1. ordered Ge₀.₇₅Sn₀.₂₅ in P3m1, no. 156, Snᵢ⁰, 32-atom cell, Ge-rich growth conditions: MACE-MPA-0 (machine-learned potential) defect formation energy 0.90 eV